1. amorphous HfO2 surface bearing 6.7 OH groups per nm², Hf(NO3)4 adsorbed on a full inhibitor layer of (dimethylamino)trimethylsilane (bound by SiMe3(NMe2) + H* → SiC3H9* + C2H7N; 2.5 per nm²), less one molecule per cell,, A = 1.19 nm² per cell: HSE06-D3(BJ)//r2SCAN+rVV10 (remark: not checked against measurements; one patch of a glass that a learned potential made) molecular adsorption energy (negative if bound) -2.02 eV
2. bare tungsten(110), tetrakis(dimethylamido)hafnium adsorbed on a full inhibitor layer of (3-aminopropyl)triethoxysilane (bound by APTES → SiC7H18NO2* + C2H5O*; 1.3 per nm²), A = 1.48 nm² per cell: rev-vdW-DF2//r2SCAN+rVV10 (remark: not checked against measurements; its electronic state is in doubt; the reference layer relaxed to a lower form) molecular adsorption energy (negative if bound) -0.62 eV
3. clean TiN(100), tricarbonyl(cycloheptatriene)molybdenum adsorbed on a full inhibitor layer of ethanol (bound by EtOH → C2H5O* + ½ H2; 6.7 per nm²), less one molecule per cell,, A = 1.78 nm² per cell: rev-vdW-DF2//r2SCAN+rVV10 (remark: not checked against measurements) molecular adsorption energy (negative if bound) -0.53 eV
4. amorphous Al2O3 with 7.2 OH per nm², bis(acetylacetonato)dioxomolybdenum adsorbed on a full inhibitor layer of (dimethylamino)trimethylsilane (bound by SiMe3(NMe2) + H* → SiC3H9* + C2H7N; 2.7 per nm²), 1.11 nm² cell: rev-vdW-DF2//r2SCAN+rVV10 (remark: not checked against measurements; one patch of a glass that a learned potential made; the slab has a lower form) molecular adsorption energy (negative if bound) -0.76 eV